Computed values

| Crystal | Symmetry | Case | Method | Result |
|---|---|---|---|---|
| trigonal Ni2Al3 | P-3m1 | Ar at a vacancy trap on the Al sublattice, the lowest of the inequivalent Al sites, Ar next to 5 Al and 2 Ni, host Ni displaced off the lattice sites | r²SCAN | shortest Ar-Al interatomic distance 2.48 Å; shortest Ar-Ni interatomic distance 2.87 Å; Ar–vacancy distance (vacancy on the nearest ideal Al site) 1.06 Å; separation between the argon atom and the closest vacant nickel lattice site 1.5 Å |
| OsAl | Pm-3m | interstitial Ar, most stable site, Ar next to 4 Al and 2 Os, host Os displaced off the lattice sites | r²SCAN | shortest Ar-Al interatomic distance 2.25 Å; shortest Ar-Os interatomic distance 2.26 Å; Ar–vacancy distance (vacancy on the nearest ideal Os site) 1.54 Å |